Computed values

Formula  System  Theory  Remark  ΔE vs. stoichiometric interface (ref. O₂, 0 K, no correction) [eV per O added]
zero-bias MIM junction of FE ZrO₂(111) (Pca2_1) with Ru(0001) on both sides  6 cation planes thick, hcp Ru strained to fit the film, abrupt single-domain model, polarization counted from cubic fluorite, with 1/2 O added for each outermost cation at its top interface, polarized away from the top interface  PBEsol with a finer k-mesh on r²SCAN+rVV10 geometries  not checked against measurements; includes any change in the interface's reconstruction  -2.32
a shorted capacitor of polar (Pca21) Hf0.5Zr0.5O2 (001) between N-ended TiN(111) electrodes  8 cation planes thick, ordered alloy, rock-salt TiN strained to fit the film, abrupt single-domain model, polarization counted from cubic fluorite, with 1 O added for each outermost cation at its top interface, polarized away from the top interface  PBEsol with a finer k-mesh on r²SCAN+rVV10 geometries  not checked against measurements; an electrode reconstructed; an electrode reconstructed in the reference capacitor; includes any change in the interface's reconstruction  -2.47
(001)-oriented polar orthorhombic Hf₀.₅Zr₀.₅O₂ (space group Pca2_1) between short-circuited tantalum-terminated TaN(111) electrodes  8 cation planes thick, ordered alloy, rock-salt TaN strained to fit the film, abrupt single-domain model, polarization counted from cubic fluorite, with 1 O added for each outermost cation at its top interface, polarized toward the top interface  PBEsol with a finer k-mesh on r²SCAN+rVV10 geometries  not checked against measurements; an electrode reconstructed; an electrode reconstructed in the reference capacitor; includes any change in the interface's reconstruction  -4.46
a shorted capacitor of polar (Pca21) Hf0.5Zr0.5O2 (001) between RuAl(110) electrodes  8 cation planes thick, ordered alloy, CsCl-type RuAl strained to fit the film, abrupt single-domain model, polarization counted from cubic fluorite, with 1/2 O added for each outermost cation at its top interface, polarized toward the top interface  LDA on r²SCAN+rVV10 geometries  not checked against measurements; includes any change in the interface's reconstruction  -4.20
a shorted capacitor of polar (Pca21) Hf0.5Zr0.5O2 (001) between O-ended RuO2(100) electrodes  8 cation planes thick, ordered alloy, rutile RuO2 strained to fit the film, abrupt single-domain model, polarization counted from cubic fluorite, with 1 O added for each outermost cation at its top interface, polarized away from the top interface  r²SCAN+rVV10  not checked against measurements; an energy is sensitive to spin; the reference film became distorted at an interface; includes any change in the interface's reconstruction  0.57
zero-bias MIM junction of FE HfO₂(111) (Pca2_1) with Ru(0001) on both sides  6 cation planes thick, hcp Ru strained to fit the film, abrupt single-domain model, polarization counted from cubic fluorite, with 1 O added for each outermost cation at its top interface, polarized toward the top interface  PBEsol on r²SCAN+rVV10 geometries  not checked against measurements; includes any change in the interface's reconstruction  -2.57